According to r²SCAN, a neutral In vacancy (next to 1 N) in In5NP4 in I-4 (30-atom cell, from the pure elements) has a formation energy of 3.60 eV. According to r²SCAN+D3(BJ), Ge substituting for P in Ag3PSe4 in Pmn21 (1 in 4) has a substitution energy of -0.21 eV. According to r²SCAN, a (111) slab of dicesium cerium hexachloride in Fm-3m, #225 (18.3 Å film) has an ionization potential of 7.34 eV. According to GAM, PtCoCa2N in P4/mmm, #123 has a density of states within about 0.4 eV of the Fermi level of 0.524 states/eV per atom. At the HSE level, a (110) slab of Pt5Ru3 in P4/mmm, #123 (5.8 Å film) (remark: doubtful: it includes the strain energy of another functional's geometry) shows a surface energy of 2.53 J/m2. At the WC level, AlZnIr2 in P4/mmm, #123 shows a density of states within about 0.4 eV of the Fermi level of 0.358 states/eV per atom. At the SG4 level, a (110) slab of Zn3RuHf4 in P4/mmm, #123 (11.5 Å film) (remark: doubtful: it includes the strain energy of another functional's geometry) shows a surface energy of 2.05 J/m2. At the PBEsol+D3(BJ) level, a neutral Mg-on-In antisite (site 2 of 2) in MgIn2SnO6 in R3 (40-atom cell, from the pure elements) (remark: doubtful: it includes the strain energy of another functional's geometry) shows a formation energy of -0.18 eV. At the GGA-PBEsol level, a selenium dopant on an arsenic site (Se_As) (site 2 of 2) in Ba2GeAs2 in P21/c, #14 (1 in 16) (remark: doubtful: the moment doesn't fit the electron count, so bands are partly filled on this k-mesh) shows a net spin moment of the cell of 0.825 μB and a largest spin moment on one atom of 0.063 μB. At the r²SCAN-L level, a (010) slab of Nb3TaTi2 in P-1, #2 (10.7 Å film) shows a theoretical band gap of 0.00 eV. According to HSEsol, a (001) slab of SrI2-type europous iodide (8.1 Å film) has a theoretical band gap of 3.03 eV. At the GGA-PBEsol level, a (11-20) slab of AlCu2Ca in R3m, #160 (8.3 Å film) shows a work function of 3.83 eV. According to rVV10, a nitrogen dopant on a sulfur site (N_S) (site 4 of 4) in MoZrS4 in P-3m1, #164 (1 in 32) has a substitution energy of 2.11 eV. According to PBEsol+SOC, a silicon dopant on a lithium site (Si_Li) in ferroelectric lithium metaniobate (25% Si) has a net spin moment of the cell of 2.987 μB, a largest spin moment on one atom of 0.942 μB and a largest orbital moment on one atom, in size of 0.052 μB. According to r²SCAN, AlNi2Nb in P63/mmc, #194 has a density of states within about 0.2 eV of the Fermi level of 0.561 states/eV per atom. According to r²SCAN, a neutral arsenic vacancy (V_As) (site 5 of 6) in AlGa6As6Sb in R3m, #160 (42-atom cell) has a mean outward shift of the defect site's first shell of neighbours of -0.229 Å and a largest shift of a host atom of 0.580 Å.